Calculations on InZnSr3 (space group Cmcm, orthorhombic) with r²SCAN+D3(BJ)-ATM+SOC (remark: doubtful: it includes the strain energy of another functional's geometry) yield an enthalpy of formation of -0.31 eV per atom.
With r2SCAN, we obtain for a La dopant on an Y site in Ga3Cu4PtY2 (space group P-4m2, tetragonal) (on 1 of 8 sublattice sites) (remark: doubtful: the cells may differ in a second way, such as a distortion that only some of them made, so their differences needn't come from the stated change) a lattice parameter a of 4.083 Å, a lattice constant c of 10.23 Å, an average distance from the dopant site to its 16 nearest neighbors of 3.240 Å and a volume change per atom of 1.438 %.
Calculations on a Sn dopant on an As site (site 1 of 3) in Pb2As3O6Br (space group P2_1/m, monoclinic) (on 1 of 12 sublattice sites) with HSE06 yield a ΔE_sub of 0.85 eV.
With PET-OMAD-S (machine-learned potential), we obtain for the (100) face of AlGa3La (space group I4mm, tetragonal) (11.2 Å thin film) a surface formation energy of 0.53 J m⁻².
With MACE-MPA-0 (machine-learned potential), we obtain for ordered Sr0.5Ca0.5Mg4Ge3 (space group I4/mmm, tetragonal) a bulk modulus of 48 GPa.
With HISS, we obtain for the (010) face of KTaO3 (potassium tantalate) (space group C2/c, monoclinic) (10.6 Å thin film) an electron affinity χ of 2.09 eV.
With PET-OMat-S+D3(BJ) (machine-learned potential), we obtain for ordered Cd0.2Hg0.8S0.4Se0.6 (space group Imm2, orthorhombic) a lowest zone-center optical phonon frequency (negative if imaginary) of 19.86 cm-1.
Calculations on a neutral S vacancy (next to 3 Mg and 1 Zn) in Zn3CdMg2S6 (space group Cm, monoclinic) (relative to the pure elements, supercell of 48 atoms) with r2SCAN yield a defect formation enthalpy ΔH_f of 4.49 eV.
Calculations on PdB11Si4 (space group P1, triclinic) (closely spaced dopants) with r2SCAN (remark: doubtful: the reference from which the result counts may be unsound) yield an energy of the pair relative to the two isolated defects of -4.506 eV.
Calculations on Ta4FeCo (space group I422) with r2SCAN yield a DOS near E_F (about ±0.2 eV) of 0.944 states/eV per atom.
With rVV10, we obtain for a sheet of AlPS4 (space group C2/m) (1 layer) an electron effective mass m* of 0.49 m₀.
Calculations on a neutral Te vacancy (site 2 of 2) in PdTe2 (palladium ditelluride) (space group Pnma, orthorhombic) (24 atoms per supercell) with HSE06 yield a DOS near E_F (about ±0.4 eV) of 0.391 states/eV per atom.
With r2SCAN, we obtain for a Bi dopant on a Te site (4-fold site) in SnAsTe3 (space group P-1, triclinic) (on 1 of 18 sublattice sites) (remark: doubtful: the cells may differ in a second way, such as a distortion that only some of them made, so their differences needn't come from the stated change) a lattice parameter a of 4.003 Å, a b-axis lattice constant of 7.541 Å, a lattice constant c of 11.26 Å and a volume change per atom of 3.142 %.
With mBEEF, we obtain for ScK2SbTe4 (space group P2/m, monoclinic) (remark: doubtful) an orientationally averaged effective hole mass (harmonic average) of 0.622 m₀.
With SOGGA, we obtain for Sr2Ti2Bi2OF2 (space group Fmmm) a DOS near E_F (about ±0.4 eV) of 0.355 states/eV per atom.
With SevenNet-l3i5 (machine-learned potential), we obtain for Cu7PdPt4 (space group P-3m1, trigonal) a bulk modulus of 185 GPa.
With r2SCAN, we obtain for an O dopant on a B site (next to 5 B and 1 C) in rhombohedral B13C2 (on 1 of 52 sublattice sites) a lattice parameter a of 5.639 Å, a lattice constant c of 12.25 Å, an average distance from the dopant site to its 6 nearest neighbors of 1.898 Å and a volume change per atom of 0.606 %.
Calculations on CaSrBa2P2O (space group Immm, orthorhombic) with optB88-vdW yield a volume of 27.3 Å3/atom.
Calculations on Zr2HfCo6Si6 (space group I4/mmm, tetragonal) with OFR2 yield a DOS near E_F (about ±0.4 eV) of 0.530 states/eV per atom.
Calculations on the (001) surface of MgS2 (space group Pa-3) (12.1 Å film) with HSE06 yield a valence band maximum below the vacuum level of 6.20 eV.
Calculations on the neutral B interstitial in Zn4NbTi (space group F-43m, cubic) (24 atoms per supercell) with rVV10 yield a DOS near E_F (about ±0.4 eV) of 0.754 states/eV per atom.
With PBEsol, we obtain for Nb2AsP (space group Cm) a volume of 16.3 Å3/atom.
With HSE06, we obtain for a thin (110)-oriented layer of Al5CuPtCo (thickness of about 8 Å, with substitution of the outermost Al by Ni) (remark: doubtful) a workfunction of 4.61 eV.
With r2SCAN, we obtain for the (001) face of CaCs4F5 (space group I4/m, tetragonal) (9.0 Å thin film) a DOS near E_F (about ±0.2 eV) of 0.289 states/eV per atom.